Simulation summary

We ran vdW-DF-cx on tetragonal ScRu2Ge2 (space group I4/mmm) and found that its C33 is 221.9 GPa, its C44 is 29.93 GPa and its isotropic Poisson ratio (VRH) is 0.380.
We ran r2SCAN on Mg5Ta4 (space group I4/mmm) and found that its C33 is 141.8 GPa, its C44 is 82.51 GPa, its isotropic Poisson ratio (VRH) is 0.233, its isotropic aggregate VP is 4.415 km s⁻¹, its polycrystalline transverse sound velocity is 2.606 km s⁻¹ and its elastic-constant Debye temperature TD is 318.2 K.
When tetragonal LaRhSb2 (space group P4/nmm) is calculated with PBEsol, the C33 is 97.57 GPa, the C44 is 49.18 GPa, the isotropic Poisson ratio (VRH) is 0.288, the isotropic aggregate VP is 3.961 km s⁻¹, the polycrystalline transverse sound velocity is 2.161 km s⁻¹ and the elastic-constant Debye temperature TD is 248.1 K.
When LaRh2Si2N (space group I4/mmm) is calculated with PBEsol, the C33 is 344.1 GPa, the C44 is 69.32 GPa, the isotropic Poisson ratio (VRH) is 0.313, the isotropic aggregate VP is 6.182 km s⁻¹, the polycrystalline transverse sound velocity is 3.227 km s⁻¹ and the elastic-constant Debye temperature TD is 430.1 K.